Simulation summary

PbGeCO (space group R3m); PBE; DOS near E$_F$ (about ±0.2 eV): 0.078 states/eV per atom
ZnNiSb2 (space group P-3m1); PBEsol; DOS near E$_F$ (about ±0.2 eV): 0.411 states/eV per atom; mean carrier speed at the Fermi energy: 5.839 10⁵ m/s
PdNiSi$_2$ (space group P2$_1$, monoclinic), -2.25% uniaxial strain along [001], other dimensions held; PBEsol; DOS near E$_F$ (about ±0.2 eV): 0.304 states/eV per atom; energy relative to the unstrained structure: 4.316 meV per atom
Ir$_2$PtNiSi$_4$ (space group Amm2, orthorhombic); PBE; DOS near E$_F$ (about ±0.2 eV): 0.281 states/eV per atom
TaW$_2$MoN$_4$ (space group P$\bar{3}$m1, trigonal); r²SCAN; DOS near E$_F$ (about ±0.2 eV): 0.412 states/eV per atom
ordered NiGe$_{0.5}$Si$_{0.5}$ (space group Pmc2$_1$, orthorhombic); r²SCAN; DOS near E$_F$ (about ±0.2 eV): 0.280 states/eV per atom
NaSn$_2$As$_2$ (space group R$\bar{3}$m, rhombohedral), -0.75% biaxial strain in the (0001) plane; PBEsol; DOS near E$_F$ (about ±0.2 eV): 0.311 states/eV per atom; energy relative to the unstrained structure: 1.045 meV per atom; mean in-plane normal stress in the tension-positive convention: -0.849 GPa
MoV$_4$P$_5$ (space group R$\bar{3}$m, rhombohedral), at 8 GPa; PBEsol; DOS near E$_F$ (about ±0.2 eV): 0.952 states/eV per atom
ordered W$_{0.5}$Mo$_{0.5}$ (space group Pmm2, orthorhombic); PBEsol; DOS near E$_F$ (about ±0.2 eV): 0.545 states/eV per atom
AgCu$_2$Sn (space group P$\bar{6}$m2, hexagonal), -0.8% biaxial strain in the (0001) plane; r²SCAN; DOS near E$_F$ (about ±0.2 eV): 0.399 states/eV per atom; mean carrier speed at the Fermi energy: 9.985 10⁵ m/s; energy relative to the unstrained structure: 1.148 meV per atom; mean in-plane normal stress in the tension-positive convention: -1.187 GPa
Cu3Au-type Pt$_3$Ge; SCAN; DOS near E$_F$ (about ±0.2 eV): 0.370 states/eV per atom; mean carrier speed at the Fermi energy: 3.497 10⁵ m/s
AlBSb2 (space group R3m), +2.25% biaxial strain in the (0001) plane, other dimensions held; r²SCAN (remark: doubtful: the average over energy may be far from the value at the Fermi level itself, and can even change the other way); DOS near E$_F$ (about ±0.2 eV): 0.024 states/eV per atom